First-principles data

Cu<sub>2</sub>Ti<sub>3</sub>O (P4<sub>1</sub>32), neutral interstitial oxygen (O<sub>i</sub>), 24-atom supercell, elemental reference states
functional: HSE06
remark: doubtful: it includes the strain energy of another functional's geometry
formation energy: -3.22 eV

Ti<sub>5</sub>Si<sub>3</sub>N (P6<sub>3</sub>/mcm), neutral antisite nitrogen on the silicon sublattice (NSi), 36-atom supercell, elemental reference states
functional: HSE06
remark: doubtful: it includes the strain energy of another functional's geometry
formation energy: 1.59 eV